Computed values

clean m-HfO<sub>2</sub>(001), surface Hf atom (bonded to 6 O, and to F of the adsorbate; 1.1 Å below the adsorbate-free surface's top heavy atom) beside reacted BF3 (split into BF2 (on Hf and O) and F (on Hf)), 0.95 nm⁻² coverage | r²SCAN+rVV10 (remark: the surface is metastable, as it has a lower form; other products may be lower) | shortest bond length Hf-O 2.03 Å | longest bond length Hf-O 2.52 Å | bond length Hf-F (to the adsorbate) 2.19 Å